| Compound | Case | Theory | Remark | 0 K bond dissociation energy [eV] |
|---|---|---|---|---|
| gas-phase bond fission of COCl2 yielding CCl2 + O | - | PBE0-D3(BJ)//ωB97X-D3(BJ) | not checked against measurements | 7.25 |
| gas-phase dissociation RuCpEt → RuCp + C2H5 | - | PBE0-D3(BJ)//ωB97X-D3(BJ) | not checked against measurements | 3.04 |
| gas-phase dissociation GaHMe2 → GaMe2 + H | - | r2SCAN-D4//ωB97X-D3(BJ) | not checked against measurements | 3.31 |
| the gas-phase dissociation SeH(SiMe3) → SeH + SiMe3 | - | PBE0-D3(BJ)//ωB97X-D3(BJ) | not checked against measurements | 3.47 |
| gas-phase dissociation GaMe(NMe3) → Ga(NMe3) + CH3 | - | B2GP-PLYP-D3(BJ)//ωB97X-D3(BJ) | not checked against measurements | 2.59 |
| the gas-phase dissociation VO2F → VO2 + F | - | B2GP-PLYP-D3(BJ)//ωB97X-D3(BJ) | not checked against measurements | 6.11 |
| gas-phase bond fission of SiClBrI2 yielding SiClI2 + Br | - | CCSD(T)//ωB97X-D3(BJ) | not checked against measurements | 3.65 |
| gas-phase dissociation SnMe3I → SnMe2I + CH3 | - | r2SCAN-D4//ωB97X-D3(BJ) | not checked against measurements | 2.59 |
| gas-phase dissociation BMe2(NSi2H6) → BMe2 + NSi2H6 | - | ωB97M-V//ωB97X-D3(BJ) | not checked against measurements | 5.82 |
| gas-phase bond fission of WH2Cl3 yielding WHCl3 + H | - | CCSD(T)//ωB97X-D3(BJ) | not checked against measurements; a structure keeps a stray imaginary mode | 2.20 |
| unimolecular gas-phase decomposition of Nb(NH2)4 to Nb(NH2)3 + NH2 | - | ωB97M-V//ωB97X-D3(BJ) | not checked against measurements | 3.97 |
| gas-phase dissociation GaBr3(PMe3) → GaBr3 + PMe3 | - | PBE0-D3(BJ)//ωB97X-D3(BJ) | not checked against measurements | 1.64 |
| gas-phase dissociation InCl2(dmp) → InCl2 + dmp | dmp: 3-dimethylaminopropyl | B2GP-PLYP-D3(BJ)//ωB97X-D3(BJ) | not checked against measurements | 3.61 |
| gas-phase dissociation GaMeEt → GaEt + CH3 | - | PBE0-D3(BJ)//ωB97X-D3(BJ) | not checked against measurements | 1.51 |
| gas-phase bond fission of GeCl(NH2) yielding Ge(NH2) + Cl | - | r2SCAN-D4//ωB97X-D3(BJ) | not checked against measurements | 4.20 |
| the gas-phase dissociation HfF4(PH3) → HfF3(PH3) + F | - | r2SCAN-D4//ωB97X-D3(BJ) | not checked against measurements | 6.90 |
| gas-phase dissociation BCl(OtBu) → B(OtBu) + Cl | - | CCSD(T)//ωB97X-D3(BJ) | not checked against measurements | 3.00 |
| gas-phase dissociation AlMe(OSiH3) → Al(OSiH3) + CH3 | - | PBE0-D3(BJ)//ωB97X-D3(BJ) | not checked against measurements | 1.48 |
| gas-phase bond fission of VO(OH) yielding V(OH) + O | - | CCSD(T)//ωB97X-D3(BJ) | not checked against measurements; some of this molecule's thresholds have a large triples correction | 6.69 |
| unimolecular gas-phase decomposition of Ti(SiCl3)Cl3 to TiCl3 + SiCl3 | - | r2SCAN-D4//ωB97X-D3(BJ) | not checked against measurements | 1.79 |
| gas-phase bond fission of CHClBrI yielding CHClBr + I | - | r2SCAN-D4//ωB97X-D3(BJ) | not checked against measurements | 1.72 |
| the gas-phase dissociation TaF5(NHMe2) → TaF4(NHMe2) + F | - | B2GP-PLYP-D3(BJ)//ωB97X-D3(BJ) | not checked against measurements | 6.35 |
| the gas-phase dissociation GeH2(NH2)2 → GeH2(NH2) + NH2 | - | ωB97M-V//ωB97X-D3(BJ) | not checked against measurements | 3.57 |
| loss of one In atom from In(PH3) to give PH3 in the gas phase | - | ωB97M-V//ωB97X-D3(BJ) | not checked against measurements | 0.01 |